AlB2-type zirconium diboride, uniaxial strain ε = +1.6% along [11-20] by DFT (PBEsol) -> near-Fermi-level density of states (DOS, window half-width ≈ 0.2 eV) 0.101 states/eV per atom, orientationally averaged unscreened plasma frequency 4.327 eV, ⟨ρλ⟩ (orientational average) 23.66 10⁻¹⁶ Ω m², strain energy 4.341 meV/atom, uniaxial stress (+ tensile, − compressive) 8.466 GPa
rock-salt hafnium nitride, at a pressure of 12 GPa by DFT (LDA) -> near-Fermi-level density of states (DOS, window half-width ≈ 0.2 eV) 0.281 states/eV per atom, average electron speed at the Fermi level 11.61 10⁵ m/s